Calculated properties

HISS predicts that Hf₃MnPd₁₂ in P4/mmm (+4.5% shear deformation between [001] and [110]) has a computed band-gap energy of 0.00 eV.